Task: estimate the PBEsol result for RhPdSc₂ (P4/mmm).
Answer: bulk modulus 136 GPa